{"formula": "Ba3CaZn4Sn4", "sg": "C2/m", "xc": "r2SCAN", "remark": "doubtful: it includes the strain energy of another functional's geometry", "formation energy [eV atom⁻¹]": -0.6}
{"formula": "Ge4Bi3SbS4Te6", "sg": "Cm, monoclinic", "xc": "r2SCAN+rVV10", "remark": "doubtful: it includes the strain energy of another functional's geometry", "formation energy [eV atom⁻¹]": -0.2}
{"formula": "Sr2Ag2Ga", "sg": "C2/c", "xc": "optB88-vdW", "remark": "doubtful: it includes the strain energy of another functional's geometry", "formation energy [eV atom⁻¹]": -0.4}
{"formula": "strontium chromate (SrCrO4)", "sg": "Imma, orthorhombic", "xc": "PBEsol", "formation energy [eV atom⁻¹]": -2.4, "experimental value": "SrCrO4 (monoclinic, P21/c): formation enthalpy -2.479 eV/atom"}
{"formula": "In3BNP3", "sg": "Cm, monoclinic", "xc": "r2SCAN", "formation energy [eV atom⁻¹]": -0.2}
{"formula": "Co2FeCr3Y2C2", "sg": "Fmmm, orthorhombic", "xc": "r2SCAN", "remark": "not the ground state; doubtful", "formation energy [eV atom⁻¹]": 0.1}
{"formula": "Rh5Ge2Si", "sg": "Pbam, orthorhombic", "xc": "PBEsol", "formation energy [eV atom⁻¹]": -0.6}
{"formula": "Ag3RuSc4", "sg": "P4/mmm, tetragonal", "xc": "r2SCAN+rVV10", "formation energy [eV atom⁻¹]": -0.4}
{"formula": "Sn5Ge4Si7", "sg": "Pm, monoclinic", "xc": "HSE06", "formation energy [eV atom⁻¹]": 0.2}
{"formula": "Ba4AsP", "sg": "P4/mmm", "xc": "r2SCAN", "formation energy [eV atom⁻¹]": -1.1}
{"formula": "Ag3SF2", "sg": "Immm, orthorhombic", "xc": "PET-MAD-S 1.6 (machine-learned potential)", "formation energy [eV atom⁻¹]": -0.9}
{"formula": "AlSc6N7", "sg": "R-3m, rhombohedral", "xc": "HSE06", "formation energy [eV atom⁻¹]": -2.0}
{"formula": "YSiGeTaO8", "sg": "I-4m2, tetragonal", "xc": "LDA", "remark": "doubtful: it includes the strain energy of another functional's geometry", "formation energy [eV atom⁻¹]": -3.0}
{"formula": "HfPdZn4", "sg": "P4/mmm", "xc": "r2SCAN", "formation energy [eV atom⁻¹]": -0.3}
{"formula": "Sn2Ni2ScLa", "sg": "P-3m1, trigonal", "xc": "r2SCAN", "formation energy [eV atom⁻¹]": -0.7}
{"formula": "FeTi4", "sg": "I4/m, tetragonal", "xc": "r2SCAN+rVV10", "formation energy [eV atom⁻¹]": -0.1}
{"formula": "Cs2SiF2Br2Cl2", "sg": "Fmmm, orthorhombic", "xc": "PBEsol", "formation energy [eV atom⁻¹]": -2.1}
{"formula": "Zr5Te4", "sg": "I4/m, tetragonal", "xc": "PBEsol", "formation energy [eV atom⁻¹]": -0.9}
{"formula": "GaV3C", "sg": "Cmcm, orthorhombic", "xc": "PBEsol", "formation energy [eV atom⁻¹]": -0.5}
{"formula": "PbCs2Cl2At2", "sg": "I4/mmm, tetragonal", "xc": "HSE06", "formation energy [eV atom⁻¹]": -1.6}
{"formula": "RuSbAs", "sg": "P2_1/c, monoclinic", "xc": "TM", "remark": "doubtful: it includes the strain energy of another functional's geometry", "formation energy [eV atom⁻¹]": -0.4}
{"formula": "Zn2Ag2MgSr", "sg": "P-3m1, trigonal", "xc": "PBEsol", "formation energy [eV atom⁻¹]": -0.2}
{"formula": "Ga2AuMgBa", "sg": "Imm2, orthorhombic", "xc": "r2SCAN+SOC", "formation energy [eV atom⁻¹]": -0.6}
{"formula": "Al2GaTe3", "sg": "C2/m, monoclinic", "case": "ultrathin sheet, 1-layer", "xc": "rVV10", "formation energy [eV atom⁻¹]": -0.3}
{"formula": "HfWTe4", "sg": "Cm, monoclinic", "xc": "r2SCAN+rVV10", "formation energy [eV atom⁻¹]": -0.4}
{"formula": "TaCrN", "sg": "P31m", "xc": "SevenNet-0 (machine-learned potential)", "formation energy [eV atom⁻¹]": -0.7}
{"formula": "Ti2Zr3Mg", "sg": "P4/mmm, tetragonal", "xc": "rMS-RPBEl", "remark": "doubtful: it includes the strain energy of another functional's geometry", "formation energy [eV atom⁻¹]": 0.0}
{"formula": "iron trialuminide (FeAl3)", "sg": "P4_2/mnm, tetragonal", "xc": "HSE06", "formation energy [eV atom⁻¹]": -0.1, "experimental value": "FeAl3 (C2/m): formation enthalpy -25 kcal/mol (298 K)"}
{"formula": "CuAuBi2Te6", "sg": "Cm", "xc": "LDA", "remark": "doubtful: it includes the strain energy of another functional's geometry", "formation energy [eV atom⁻¹]": 0.0}
{"formula": "NbSe2IBr", "sg": "P-1, triclinic", "case": "ultrathin sheet, 1-layer", "xc": "r2SCAN-L", "remark": "doubtful: it includes the strain energy of another functional's geometry", "formation energy [eV atom⁻¹]": -0.8}
{"formula": "Zn3Hg2Se2Te3", "sg": "R3m, rhombohedral", "xc": "r2SCAN", "formation energy [eV atom⁻¹]": -0.5}
{"formula": "MoScC2", "sg": "P6_3/mmc, hexagonal", "xc": "r2SCAN+rVV10", "formation energy [eV atom⁻¹]": -0.5}